First-principles data

Task: estimate the r2SCAN+rVV10 result for the reaction Pb (adatom) + Sb (top layer) → Pb (top layer) + Sb (adatom) (incorporation of an adatom) on clean Si(001)-2×1 whose outermost atomic layer is Sb (2.36 nm² surface cell) (remark: includes a rearrangement of the surface).
Answer: d$_{avg}$(Pb–host) for the bonds of top-layer Pb 3.00 angstrom